Formula  Space group  System  Theory  Remark  Result
Pca2₁ ZrO2 with 3.12% Mg on cation sites, compensated by vacancies on 1.56% of O sites  -  stress-free, one quasi-random Zr31MgO63 cell, uniform polarization reversal with oxygen crossing the cation planes, through Pbcm  HSE06 on r²SCAN+rVV10 geometries  -  computed bandgap (at the transition state) 4.89 eV
Gd,Ta-codoped polar orthorhombic Hf0.5Zr0.5O2 (Pca2₁) with 6.25% Gd and 6.25% Ta on the cation sites  -  stress-free, one quasi-random Hf14Zr14Gd2Ta2O64 cell  HSE  not checked against measurements  ε∞ (mean) 4.57
amorphous In-Ga-Zn oxide (In:Ga:Zn = 5:1:6)  -  Ga atom (bonded to 4 O; 3.01 Å from the defect) at interstitial H (charge -1; as H on metal; nearest metals Zn at 1.7 Å, Zn at 1.8 Å, In at 2.6 Å, In at 2.9 Å and Ga at 3.0 Å)  HSE06 on r²SCAN geometries  such values missed their lab check; a learned potential made the glass; usually not the lowest form at this charge; the sign means little, as η is near 1  ⁷¹Ga quadrupolar coupling constant C_Q -20.0 MHz
electron attachment to an isolated ZrCl2(OH) molecule with dissociation into neutral ZrCl2 and the OH⁻ anion  -  -  CCSD(T)//ωB97X-D3(BJ)  not checked against measurements  thermodynamic threshold (T = 0 K) 4.00 eV
gaseous AlCl(NEt2)  -  name: chloro(diethylamido)aluminium  CCSD(T)//ωB97X-D3(BJ)  not checked against measurements  vertical IE 7.77 eV; AIE 6.47 eV; vertical electron affinity (VEA) 1.19 eV; adiabatic electron affinity Eea 1.82 eV; anion VDE 2.24 eV
gaseous GaH(NEtMe)  -  name: (ethylmethylamido)hydridogallium  ωB97M-V without VV10//ωB97X-D3(BJ)  -  dipole moment μ 0.96 D
a bilayer of MoSSe (S-Mo-Se from the bottom) on MoSe2 in AbA CaC stacking  -  sites lettered from the bottom, anions in capitals, strained to a common lattice  rev-vdW-DF2 with spin-orbit coupling  not checked against measurements  energy of the valence band top at K measured from the vacuum level above -4.705 eV; layer-projected weight of the valence band maximum (VBM) on layer 1 from the bottom 99 %; layer-projected weight of the valence band maximum (VBM) on layer 2 from the bottom 1 %; conduction band minimum at K relative to the top vacuum level -4.005 eV; layer-resolved CBM weight (layer 1, numbered bottom to top) 0.00 %; layer-resolved CBM weight (layer 2, numbered bottom to top) 100 %
free pair of neutral helium and tantalum atoms  -  lowest electronic state found, head-on collision, by centre-of-mass energy  scalar-relativistic PBE0  not checked against measurements  apsis of the collision at 300 eV 0.4695 Å; apsis of the collision at 1000 eV 0.2962 Å; apsis of the collision at 3000 eV 0.1823 Å
the aqueous cleavage of the In-O bond of InF2(H2O)-OIn(OH)2(H2O) (a cluster model of In2O3) by acid hydrolysis with H3O⁺  -  3 further explicit waters, etchant at 1 mol/L, hydrolysis  ωB97M-V/C-PCM//B3LYP-D4  this method missed its lab check; the metal has fewer neighbors than in many solids, so may react far more easily than its film; the metal may hold too few waters; ωB97M-V's barriers on metals are below measured ones; forms with a further bridge, which can be much lower, were left out  Gibbs free energy of activation ΔG‡ at 25 °C for the greatest climb from the reactants or any previously reached minimum 62.0 kJ mol⁻¹; log10 of the reaction rate per bond in 1/s from the Eyring equation at 25 °C with 1 M etchant 1.9
Cu(111) with an adatom  -  reaction Cu* + 2 HCl(g) + 2 PMe3(g) → CuCl2(PMe3)2(g) + H2(g) at the added Cu atom (originally bonded to 3 Cu), 1.37 nm² cell  r²SCAN+rVV10  not checked against measurements  net reaction energy per atom removed -2.55 eV
O vacancy with one H inside, in amorphous InZnO (cation ratio In:Zn = 2:1)  -  -  r²SCAN  a learned potential made the glass; not checked against measurements; leaves out levels buried in the valence band; some of its traps are shallow in r2SCAN, and may ionise in a larger cell  standard deviation across sites of the occupied Kohn–Sham defect state energy, in the -1 charge state 0.26 eV
Mn(OAc)⁺ formation via neutral loss of OAc from Mn(OAc)2⁺ in the gas phase  -  -  ωB97M-V//ωB97X-D3(BJ)  not checked against measurements  dissociation energy at 0 K 3.80 eV
appearance of Br⁺ from gaseous ZrCl3Br under electron impact (co-products: ZrCl3 + 2 e⁻)  -  -  B2GP-PLYP-D3(BJ)//ωB97X-D3(BJ)  not checked against measurements  thermodynamic threshold (T = 0 K) 15.98 eV
(010)-oriented YF3 surface  -  ligand transfer F* + Hhfac → hfac* + HF, which hands hfac to a top Y atom (originally bonded to 8 F), 1.66 nm² cell  ωB97M-V//r²SCAN+rVV10  r2SCAN+rVV10 missed its lab check on barriers  Ea from the adsorbed state 0.74 eV; transition-state energy relative to the separated reactants -0.54 eV; transition-state energy relative to the adsorbed products 0.08 eV
a-Ga2O3  -  O atom (bonded to 3 Ga at 1.85 to 2.13 Å), defect-free, quenched sample 3  LAK on r²SCAN geometries  such values missed their lab check; a learned potential made the glass; the sign means little, as η is near 1  ¹⁷O QCC (C_Q) -3.15 MHz
substitutional N at the O site in a-InGaZnO with In:Ga:Zn = 2:3:1  -  at an O site originally bonded to Ga at 1.87 Å, In at 2.12 Å, In at 2.14 Å  HISS  a learned potential made the glass; not checked against measurements, and a related check on crystals missed; a single hole may be bound too weakly; one site in one model  donor ionization energy (+/0) 1.28 eV; (0/-) thermodynamic transition level below the conduction band edge 0.98 eV; (+/0) thermodynamic transition level above the valence band edge 2.36 eV; acceptor ionization energy (0/-) 2.66 eV
single Ru adatom at a type-A step edge (square microfacet) of Ru(0001) with every third edge atom replaced by Sn  -  -  transition-state theory on r²SCAN+rVV10 with PBEsol's prefactor  this method missed its lab check on barriers; the adatom is metastable, as it's lower once it enters or rearranges the surface; functionals disagree on its spin; the slab's magnetism may be an artefact; the added element's arrangement is assumed  interlayer mass-transport rate per path, hopping mechanism, downward, at 25 °C 0.11 s⁻¹; interlayer mass-transport rate per path, hopping mechanism, downward, at 100 °C 61 s⁻¹; interlayer mass-transport rate per path, hopping mechanism, downward, at 250 °C 80000 s⁻¹; interlayer mass-transport rate per path, hopping mechanism, downward, at 400 °C 4.3e+06 s⁻¹
SnCl4 + Si2H6 → Sn(SiH3)Cl3 + SiH3Cl (silylation, gas phase)  -  -  ωB97M-V//ωB97X-D3(BJ)  not checked against measurements  ΔH_rxn at 298 K -60.3 kJ mol⁻¹; reaction free energy ΔG at 100 °C and 1 bar -65.9 kJ mol⁻¹; reaction free energy ΔG at 200 °C and 1 bar -66.7 kJ mol⁻¹; reaction free energy ΔG at 300 °C and 1 bar -67.3 kJ mol⁻¹; reaction free energy ΔG at 400 °C and 1 bar -67.8 kJ mol⁻¹
gaseous SMe  -  name: methanethiyl radical  binary-encounter-Bethe (BEB) theory on Hartree-Fock orbitals with an ωB97M-V threshold  not checked against measurements  electron impact energy at maximum σ_ion 66 eV
bond cleavage in SiClN(CH3)2* yielding N(CH3)2* and SiCl* on a hexagonal MoSi2(10-11) surface terminated by Si atoms  -  -  harmonic transition-state theory on optB88-vdW//rev-vdW-DF2  the same calculation in rev-vdW-DF2 missed its lab check on barriers; the surface itself rearranges  log10 of the forward rate coefficient in s⁻¹ at 200 °C 9.5; log10 of the forward rate coefficient in s⁻¹ at 300 °C 10.2; log10 of the forward rate coefficient in s⁻¹ at 400 °C 10.7; log10(k_rev/s⁻¹) at 300 °C, per site at unit coverages 9.4
O-site N dopant in low-density a-InGaZnO4 (4.75 g/cc)  -  at an O site originally bonded to Ga at 1.82 Å, In at 2.15 Å, In at 2.16 Å, Fermi level at the conduction band minimum, against ½N2 and ½O2  HSE  a learned potential made the glass; not checked against measurements, and a related check on crystals missed; a single hole may be bound too weakly; one site in one model  E_f (q = 0) 4.57 eV
monoclinic HfO2  P21/c  Au on Hf's site, in its lowest form at each charge  HSE  the supercell may bias an open shell's anisotropy; not checked against measurements  lowest diagonal component of the elastic dipole tensor in its principal axes, for charge state +2 and a Fermi level at the valence band edge (positive if it swells the crystal) -7.8 eV; second-largest principal value of the elastic dipole tensor Pij at q = +2 with the Fermi level at the valence band edge (positive sign for expansion) 4.4 eV; highest principal component of the elastic dipole tensor, P_max (charge state +2, Fermi level at the valence band maximum, positive for expansion of the host) 7.4 eV
bare β-Si3N4(0001)  -  surface Si atom (bonded to 3 N, and to C of the adsorbate; 0.3 Å below the adsorbate-free surface's top heavy atom) beside intact adsorbed acetylacetone (enol), coverage 0.67 per nm²  r²SCAN+rVV10  the surface is metastable, as it has a lower form; at best metastable, as a reacted form is lower  smallest bonded Si–N distance 1.63 Å; longest Si–N bond 1.83 Å; distance from surface Si to the bonded C atom of the adsorbate 2.00 Å
clean (100)-oriented TiN surface  -  intact adsorbed AlMe3, coverage 0.86 per nm²  r²SCAN on r²SCAN+rVV10 geometries  -  Φ_(surface+adsorbate) 3.03 eV
gas-phase reaction BMe2(dmp) → BMe2 + dmp  -  dmp: 3-dimethylaminopropyl  PBE0-D3(BJ)  not checked against measurements  enthalpy of bond dissociation at 298 K 467.3 kJ mol⁻¹; reaction entropy change at 298 K, 1 bar 250 J/(mol K)
the reaction H2O* → OH* + H* on Ni-terminated δ-Ni2Si(100) (axes b < a < c)  -  -  rev-vdW-DF2  this method missed its lab check  barrier height from the adsorbed reactant to the transition state 1.00 eV; TS energy vs. gas-phase reactant 0.34 eV
amorphous Al2O3 with 7.2×10¹⁴ OH/cm²  -  Si2H6 adsorbed, 1.11 nm² cell  rev-vdW-DF2//r²SCAN+rVV10  not checked against measurements; includes a surface proton's move; one patch of a glass that a learned potential made; the slab has a lower form  ΔE_ads for the molecularly adsorbed state (negative = stable) -0.57 eV
amorphous SiO2 with 4.1×10¹⁴ OH/cm²  -  reaction O-H* + RuCpEt(CO)2 → O-Ru(C5H5)(CO)2* + C2H6 (RuCpEt(CO)2 = dicarbonyl(cyclopentadienyl)(ethyl)ruthenium), 1.45 nm² cell  optB88-vdW//r²SCAN+rVV10  not checked against measurements; one patch of a glass that a learned potential made; the slab has a lower form  reaction energy before product desorption, relative to the separated reactants -1.66 eV; reaction energy to the fully separated products, referenced to the separated reactants -1.42 eV; by-product desorption energy 0.24 eV
aqueous-phase rupture of the Si–O linkage in Si(OH)3-OSiH3, a cluster mimicking SiO2, by a pair of HF molecules  -  3 further explicit waters, etchant at 1 mol/L, its parts already together, associative path  DLPNO-CCSD(T)/CBS//B3LYP-D4 plus ωB97M-V/SMD solvation  this method missed its lab check  Gibbs free energy of activation ΔG‡ at 25 °C for the greatest climb from the reactants or any previously reached minimum 66.6 kJ mol⁻¹; common logarithm of the transition-state theory (TST) rate per bond per second with 1 molar pre-associated etchant at 25 °C 1.1
the reaction BHOH* → BOH* + H* on Mo(110)  -  -  rev-vdW-DF2  -  B-H bond length in the transition state (breaking bond) 1.71 Å; abs(ν_imag) at the TS, rigid slab 500 1/cm; q_Bader(ads) at the TS -0.62 e; ZPVE correction to the forward barrier height -0.09 eV
an O vacancy near the interface of orthorhombic Hf0.5Zr0.5O2(100) on amorphous SiO2  -  1.8 Å into the amorphous SiO2 from interface 1, total charge +1, reaction: Si-H-Si → Si-Si + H on a nearby anion  r²SCAN  one path at one site in one model; not checked against measurements  barrier for the forward reaction 1.54 eV; activation energy of the reverse reaction 3.32 eV; reaction energy -1.77 eV
O impurity in the Σ5 (001) twist GB of fcc Rh  -  one solute atom per 0.72 nm²  r²SCAN  only its sign was checked against measurements  ΔW_sep per solute atom (Rice-Wang), solute at the most stable site of either fracture surface, negative for embrittlement -2.20 eV; change in work of separation per unit area (solute at its most stable site on either fracture surface) -0.49 J/m2